Compound & Symmetry & Method & Density of states within about 0.2 eV of the Fermi level [states/eV per atom] \\
\hline
La2Pd2Cu & C2/m & r2SCAN meta-GGA & 0.642 \\